Calculated properties

Rb3Ba2PaO6 (C2/m, monoclinic) was studied in r2SCAN, where its mean Bader effective charge Q_B of Rb equals 0.81 e, its mean Bader effective charge Q_B of Ba equals 1.52 e, its mean Bader effective charge Q_B of Pa equals 2.84 e and its mean Bader effective charge Q_B of O equals -1.38 e.
Within r2SCAN, MoIrZn (P4mm) is found to have a bulk modulus B of 214 GPa.